Crystal & Case & Functional & Remark & Result \\
\hline
amorphous InGaZnO4 of low density (4.75 g/cm³) & metal with a share of the trapped electrons at an O vacancy holding one H (charge -1; with two electrons trapped on metals) & r²SCAN & such values missed their lab check, which had only other elements; a learned potential made the glass; some sites may ionize in a larger cell; some sites aren't minima in HSE06; some sites include a lasting rearrangement of the glass; most sites are probably less stable than at charge +1 & size of the quadrupole coupling C_Q of ¹¹⁵In (mean over the 11 sites where it's bonded to 4 O) 228 MHz \\
amorphous In-Ga-Zn-O (In:Ga:Zn = 3:1:2) & metal with a share of the trapped electrons at interstitial H (charge -1; with two electrons trapped on metals) & HSE06 on r2SCAN geometries & such values missed their lab check, which had only other elements; a learned potential made the glass; most sites may ionize in a larger cell; some sites aren't minima in HSE06; some sites include a lasting rearrangement of the glass; most sites are probably less stable than at charge +1 & size of the quadrupole coupling C_Q of ¹¹⁵In (mean over the 6 sites where it's bonded to 5 O) 172 MHz \\
a-In-Ga-O (cation ratio In:Ga = 1:2) & metal with a share of the trapped electrons at interstitial H (charge -1; with two electrons trapped on metals) & LAK on r2SCAN geometries & such values missed their lab check, which had only other elements; a learned potential made the glass; some sites may ionize in a larger cell; most sites include a lasting rearrangement of the glass; most sites are probably less stable than at charge +1 & size of the quadrupole coupling C_Q of ¹¹⁵In (mean over the 3 sites where it's bonded to 5 O) 195 MHz \\
amorphous form of In₂O₃ & metal with a share of the trapped electrons at an O vacancy holding one H (charge -1; with two electrons trapped on metals) & LAK on r2SCAN geometries & such values missed their lab check, which had only other elements; a learned potential made the glass; most sites may ionize in a larger cell; some sites include a lasting rearrangement of the glass; most sites are probably less stable than at charge +1 & size of the quadrupole coupling C_Q of ¹¹⁵In (mean over 5 sites where that is In) 248 MHz; size of the quadrupole coupling C_Q of ¹¹⁵In (lowest of 5 sites where that is In) 171 MHz; size of the quadrupole coupling C_Q of ¹¹⁵In (highest of 5 sites where that is In) 393 MHz; scatter (1σ) of the size of the quadrupole coupling C_Q of ¹¹⁵In (over 5 sites where that is In) 86 MHz \\
amorphous In-Ga-Zn-O (In:Ga:Zn = 5:1:6) & metal atom (of those within 4 Å) whose 1s level changes most at an O vacancy (charge +2) & LAK on r2SCAN geometries & such values missed their lab check, which had only other elements; a learned potential made the glass; some sites aren't minima in HSE06; some sites include a lasting rearrangement of the glass & size of the quadrupole coupling C_Q of ¹¹⁵In (mean over 8 sites where that is In) 321 MHz; size of the quadrupole coupling C_Q of ¹¹⁵In (lowest of 8 sites where that is In) 171 MHz; size of the quadrupole coupling C_Q of ¹¹⁵In (highest of 8 sites where that is In) 583 MHz; scatter (1σ) of the size of the quadrupole coupling C_Q of ¹¹⁵In (over 8 sites where that is In) 139 MHz; size of the quadrupole coupling C_Q of ¹¹⁵In (mean over the 4 sites where it's bonded to 4 O) 403 MHz; size of the quadrupole coupling C_Q of ¹¹⁵In (mean over the 3 sites where it's bonded to 5 O) 237 MHz \\
amorphous In-Ga-Zn-O (In:Ga:Zn = 1:3:2) & metal with a share of the trapped electrons at an O vacancy (charge 0) & r²SCAN & such values missed their lab check, which had only other elements; a learned potential made the glass & size of the quadrupole coupling C_Q of ¹¹⁵In (mean over 7 sites where that is In) 282 MHz; size of the quadrupole coupling C_Q of ¹¹⁵In (lowest of 7 sites where that is In) 167 MHz; size of the quadrupole coupling C_Q of ¹¹⁵In (highest of 7 sites where that is In) 386 MHz; scatter (1σ) of the size of the quadrupole coupling C_Q of ¹¹⁵In (over 7 sites where that is In) 77 MHz \\
a-In-Ga-O (cation ratio In:Ga = 3:1) & metal with a share of the trapped electrons at an O vacancy (charge 0) & LAK on r2SCAN geometries & such values missed their lab check, which had only other elements; a learned potential made the glass; some sites may ionize in a larger cell; some sites aren't minima in HSE06; some sites include a lasting rearrangement of the glass & size of the quadrupole coupling C_Q of ¹¹⁵In (mean over 16 sites where that is In) 239 MHz; size of the quadrupole coupling C_Q of ¹¹⁵In (lowest of 16 sites where that is In) 117 MHz; size of the quadrupole coupling C_Q of ¹¹⁵In (highest of 16 sites where that is In) 402 MHz; scatter (1σ) of the size of the quadrupole coupling C_Q of ¹¹⁵In (over 16 sites where that is In) 77 MHz; size of the quadrupole coupling C_Q of ¹¹⁵In (mean over the 3 sites where it's bonded to 3 O) 340 MHz; size of the quadrupole coupling C_Q of ¹¹⁵In (mean over the 8 sites where it's bonded to 4 O) 228 MHz \\
amorphous In-Ga-Zn-O (In:Ga:Zn = 2:2:1) & nearest metal to an H on metal at interstitial H (charge -1) & LAK on r2SCAN geometries & such values missed their lab check, which had only other elements; a learned potential made the glass; some sites aren't minima in HSE06; some sites include a lasting rearrangement of the glass; most sites probably have a lower form & size of the quadrupole coupling C_Q of ¹¹⁵In (mean over 15 sites where that is In) 230 MHz; size of the quadrupole coupling C_Q of ¹¹⁵In (lowest of 15 sites where that is In) 66 MHz; size of the quadrupole coupling C_Q of ¹¹⁵In (highest of 15 sites where that is In) 539 MHz; scatter (1σ) of the size of the quadrupole coupling C_Q of ¹¹⁵In (over 15 sites where that is In) 131 MHz; size of the quadrupole coupling C_Q of ¹¹⁵In (mean over the 5 sites where it's bonded to 4 O and 1 H) 251 MHz; size of the quadrupole coupling C_Q of ¹¹⁵In (mean over the 8 sites where it's bonded to 5 O and 1 H) 196 MHz \\
amorphous In-Ga-Zn-O (In:Ga:Zn = 1:1:2) & metal with a share of the trapped electrons at interstitial H (charge -1; with two electrons trapped on metals) & LAK on r2SCAN geometries & such values missed their lab check, which had only other elements; a learned potential made the glass; some sites may ionize in a larger cell; some sites aren't minima in HSE06; most sites include a lasting rearrangement of the glass; most sites are probably less stable than at charge +1 & size of the quadrupole coupling C_Q of ¹¹⁵In (mean over the 3 sites where it's bonded to 5 O) 187 MHz \\
a-In-Ga-O (cation ratio In:Ga = 2:1) & nearest metal to an H on metal at interstitial H (charge -1) & r²SCAN & such values missed their lab check, which had only other elements; a learned potential made the glass; some sites include a lasting rearrangement of the glass; most sites probably have a lower form & size of the quadrupole coupling C_Q of ¹¹⁵In (mean over 6 sites where that is In) 222 MHz; size of the quadrupole coupling C_Q of ¹¹⁵In (lowest of 6 sites where that is In) 119 MHz; size of the quadrupole coupling C_Q of ¹¹⁵In (highest of 6 sites where that is In) 384 MHz; scatter (1σ) of the size of the quadrupole coupling C_Q of ¹¹⁵In (over 6 sites where that is In) 101 MHz \\
amorphous In-Ga-Zn oxide (In:Ga:Zn = 2:1:2) & nearest metal to an H on metal at interstitial H (charge -1) & LAK on r2SCAN geometries & such values missed their lab check, which had only other elements; a learned potential made the glass; some sites aren't minima in HSE06; some sites include a lasting rearrangement of the glass; most sites probably have a lower form & size of the quadrupole coupling C_Q of ¹¹⁵In (mean over 4 sites where that is In) 198 MHz; size of the quadrupole coupling C_Q of ¹¹⁵In (lowest of 4 sites where that is In) 118 MHz; size of the quadrupole coupling C_Q of ¹¹⁵In (highest of 4 sites where that is In) 334 MHz; scatter (1σ) of the size of the quadrupole coupling C_Q of ¹¹⁵In (over 4 sites where that is In) 94 MHz \\
amorphous In-Ga-Zn-O (In:Ga:Zn = 3:1:1) & nearest metal to an H on metal at interstitial H (charge -1) & LAK on r2SCAN geometries & such values missed their lab check, which had only other elements; a learned potential made the glass; most sites include a lasting rearrangement of the glass; most sites probably have a lower form & size of the quadrupole coupling C_Q of ¹¹⁵In (mean over 10 sites where that is In) 285 MHz; size of the quadrupole coupling C_Q of ¹¹⁵In (lowest of 10 sites where that is In) 165 MHz; size of the quadrupole coupling C_Q of ¹¹⁵In (highest of 10 sites where that is In) 428 MHz; scatter (1σ) of the size of the quadrupole coupling C_Q of ¹¹⁵In (over 10 sites where that is In) 80 MHz; size of the quadrupole coupling C_Q of ¹¹⁵In (mean over the 3 sites where it's bonded to 4 O and 1 H) 301 MHz; size of the quadrupole coupling C_Q of ¹¹⁵In (mean over the 7 sites where it's bonded to 5 O and 1 H) 278 MHz \\
amorphous In-Ga-Zn-O (In:Ga:Zn = 10:1:1) & nearest metal to an H on metal at an O vacancy holding one H (charge -1; with two electrons trapped on metals) & HSE06 on r2SCAN geometries & such values missed their lab check, which had only other elements; a learned potential made the glass; most sites may ionize in a larger cell; some sites include a lasting rearrangement of the glass; most sites are probably less stable than at charge +1 & size of the quadrupole coupling C_Q of ¹¹⁵In (mean over 7 sites where that is In) 217 MHz; size of the quadrupole coupling C_Q of ¹¹⁵In (lowest of 7 sites where that is In) 122 MHz; size of the quadrupole coupling C_Q of ¹¹⁵In (highest of 7 sites where that is In) 320 MHz; scatter (1σ) of the size of the quadrupole coupling C_Q of ¹¹⁵In (over 7 sites where that is In) 78 MHz \\
a-In-Zn-O (cation ratio In:Zn = 5:1) & nearest metal to an H on metal at an O vacancy holding one H (charge +1) & HSE06 on r2SCAN geometries & such values missed their lab check, which had only other elements; a learned potential made the glass & size of the quadrupole coupling C_Q of ¹¹⁵In (mean over 4 sites where that is In) 179 MHz; size of the quadrupole coupling C_Q of ¹¹⁵In (lowest of 4 sites where that is In) 151 MHz; size of the quadrupole coupling C_Q of ¹¹⁵In (highest of 4 sites where that is In) 203 MHz; scatter (1σ) of the size of the quadrupole coupling C_Q of ¹¹⁵In (over 4 sites where that is In) 26 MHz \\
amorphous In-Ga-Zn-O (In:Ga:Zn = 4:2:3) & metal with a share of the trapped electrons at an O vacancy (charge 0) & HSE06 on r2SCAN geometries & such values missed their lab check, which had only other elements; a learned potential made the glass; some sites may ionize in a larger cell; some sites include a lasting rearrangement of the glass & size of the quadrupole coupling C_Q of ¹¹⁵In (mean over 21 sites where that is In) 247 MHz; size of the quadrupole coupling C_Q of ¹¹⁵In (lowest of 21 sites where that is In) 87 MHz; size of the quadrupole coupling C_Q of ¹¹⁵In (highest of 21 sites where that is In) 478 MHz; scatter (1σ) of the size of the quadrupole coupling C_Q of ¹¹⁵In (over 21 sites where that is In) 98 MHz; size of the quadrupole coupling C_Q of ¹¹⁵In (mean over the 3 sites where it's bonded to 3 O) 329 MHz; size of the quadrupole coupling C_Q of ¹¹⁵In (mean over the 11 sites where it's bonded to 4 O) 268 MHz \\
amorphous In-Ga-Zn-O (In:Ga:Zn = 5:1:3) & metal atom (of those within 4 Å) whose 1s level changes most at an O vacancy (charge +2) & LAK on r2SCAN geometries & such values missed their lab check, which had only other elements; a learned potential made the glass; some sites aren't minima in HSE06; some sites include a lasting rearrangement of the glass & size of the quadrupole coupling C_Q of ¹¹⁵In (mean over 10 sites where that is In) 275 MHz; size of the quadrupole coupling C_Q of ¹¹⁵In (lowest of 10 sites where that is In) 123 MHz; size of the quadrupole coupling C_Q of ¹¹⁵In (highest of 10 sites where that is In) 367 MHz; scatter (1σ) of the size of the quadrupole coupling C_Q of ¹¹⁵In (over 10 sites where that is In) 73 MHz \\